RPBE run on substitutional P on the Ni site at the Σ3 (111)[1-10] symmetric tilt grain boundary of CsCl-type NiAl, solute coverage of one atom per 0.57 nm² (remark: not checked against measurements) finished: segregation energy at the most stable site, relative to a substitutional site in bulk NiAl (negative = favorable segregation) = -1.26 eV